DFT results

r2SCAN gives GaIrMgRu in F-43m, No. 216 a D(E) averaged from about 0.2 eV below to about 0.2 eV above E_F of 0.817 states/eV per atom, a mean carrier speed at the Fermi energy of 5.190 10⁵ m/s, a directionally averaged bare plasma frequency of 7.024 eV and a directionally averaged resistivity–mean free path product of 6.138 10⁻¹⁶ Ω m².
r2SCAN gives Ca2La2Ag2SeS5 in Cm (remark: doubtful) a static relative permittivity of 16.7.